cubic intermetallic TaSn (space group F4̄3m) | WC | calculated band-gap energy: 0.00 eV
rhombohedral Sr₂OsBiO₆ (strontium osmium bismuth oxide) (space group R3̄), using the Ba₂OsBiO₆ cell parameters | r2SCAN | calculated band-gap energy: 0.84 eV
tetragonal ordered W₀.₇₅Mo₀.₂₅O₃ (space group I4mm), at p = 3 GPa | evGW@r²SCAN | calculated band-gap energy: 1.48 eV
cubic BaS (barium sulfide) (space group Pm3̄m), at p = 1.5 GPa | DD-r²SCANH | calculated band-gap energy: 2.77 eV; vs measured: BaS (NaCl structure, Fm-3m) at ambient pressure: band gap 3.81 eV (2 K, indirect, X-Gamma)